Crystal  Symmetry  System  Method  Remark  Result
ZrC  P63/mmc  N substituting for C, 1 in 16  DFT-LDA  -  electronic density of states near the Fermi level (within about 0.4 eV) 0.142 states/eV per atom
Ti8N5  P-4m2  C substituting for N (site 2 of 4), 1 in 10  GGA-PBEsol  -  electronic density of states near the Fermi level (within about 0.4 eV) 0.540 states/eV per atom
orthorhombic Ag11CuSn4  Pmm2  Ge_Sn center (site 1 of 4), 25% Ge  PBE+D3  -  electronic density of states near the Fermi level (within about 0.4 eV) 0.257 states/eV per atom
hexagonal Ti5Ge3  P63/mcm  Ta_Ti center (8-fold site), 1 in 20  WC  -  electronic density of states near the Fermi level (within about 0.4 eV) 0.712 states/eV per atom
Mg2Hg  Pnma  -  GGA-PBE  -  electronic density of states near the Fermi level (within about 0.4 eV) 0.326 states/eV per atom
orthorhombic Hf2CSi  Imm2  O_C center, 1 in 8  SCAN  -  electronic density of states near the Fermi level (within about 0.4 eV) 0.549 states/eV per atom
orthorhombic Lu2AlGaB8  Amm2  -  GGA-PBEsol  -  electronic density of states near the Fermi level (within about 0.4 eV) 0.133 states/eV per atom
TaNbSSe3  P3m1  neutral Nb vacancy, 24-atom cell  DFT-LDA  -  electronic density of states near the Fermi level (within about 0.4 eV) 0.587 states/eV per atom
Ni4AgCuSn2  R-3m  Mn substituting for Ni (next to 3 Ag, 1 Cu, 6 Ni and 4 Sn), 25% Mn  PBE+D2  -  electronic density of states near the Fermi level (within about 0.4 eV) 0.631 states/eV per atom; electron spin polarization in an energy window around E_F -21.83 %; net spin magnetization integrated over the cell 3.788 μ_B; largest single-site spin moment (m_max) 3.464 μ_B
Pd2Si  P-62m  Bi substituting for Si (site 2 of 2), 16.7% Bi  GGA-PBE  -  electronic density of states near the Fermi level (within about 0.4 eV) 0.178 states/eV per atom
Ti2SnS3Se3  -  freestanding sheet  GGA-PBE  -  electronic density of states near the Fermi level (within about 0.4 eV) 0.291 states/eV per atom
tetragonal NiIrGe  P4/nmm  Co_Ni center, 12.5% Co  GGA-PBEsol  doubtful: the average over energy may be far from the value at the Fermi level itself, and can even change the other way  electronic density of states near the Fermi level (within about 0.4 eV) 0.839 states/eV per atom